DFT results

- LiMnPO4·H2O [Pna21]: r²SCAN+U net magnetization 0.0 μB per atom
- In4 La1 Y1 [#44]: DFT (r2SCAN) net magnetization 0.1 μB per atom
- TlCr4VS8 [Cm]: DFT (r2SCAN) net magnetization 0.0 μB per atom
- Cs4NaPu3Br12 [Im-3m]: r²SCAN+rVV10 net magnetization 0.8 μB per atom
- Li2 O8 Sb1 V3 [#166]: r²SCAN+U net magnetization 0.0 μB per atom
- Li2Mn3Cl8 [Cmce]: r²SCAN+U net magnetization 0.0 μB per atom
- Fe1 Na1 O4 Ti1 [#26]: r²SCAN+U net magnetization 0.0 μB per atom
- double perovskite Sr2FeIrO6 [#12]: r²SCAN+U net magnetization 0.7 μB per atom
- Fe4 Ni5 Zn1 [#47]: DFT (r2SCAN) net magnetization 1.4 μB per atom
- Cu2 Sc1 Zn9 [#191]: DFT (r2SCAN) net magnetization 0.0 μB per atom
- PbV2Cl6 [P-31m]: r²SCAN+U+rVV10 net magnetization 0.0 μB per atom
- MnCoPtZn [F-43m]: DFT (r2SCAN) net magnetization 0.0 μB per atom
- LiEuIrH6 [F-43m]: DFT (r2SCAN) net magnetization 0.8 μB per atom
- F7 O5 V4 [#1]: r²SCAN+U net magnetization 0.1 μB per atom
- Br5 Fr2 Pd1 [#123]: r²SCAN+rVV10 net magnetization 0.0 μB per atom
- Mg3FeO4 [C2/m]: r²SCAN+U net magnetization 0.0 μB per atom
- Al1 Ga1 Pt2 Ti2 [#187]: DFT (r2SCAN) net magnetization 0.0 μB per atom
- Ca1 Eu1 F8 Na2 [#119]: DFT (r2SCAN) net magnetization 0.4 μB per atom
- Cr1 Rh5 Ti6 [#65]: DFT (r2SCAN) net magnetization 0.0 μB per atom
- Sr4Ga3Sn [Pmm2]: DFT (r2SCAN) net magnetization 0.1 μB per atom
- C8H10Br2MnN4O2 [C2/c]: r²SCAN+rVV10 net magnetization 0.0 μB per atom
- Ba1 Co2 O8 P2 [#14]: r²SCAN+U net magnetization 0.0 μB per atom
- Co1 Ti1 Zn1 [#63]: DFT (r2SCAN) net magnetization 0.0 μB per atom
- Ba6AsS4 [Cmcm]: r²SCAN+rVV10 net magnetization 0.1 μB per atom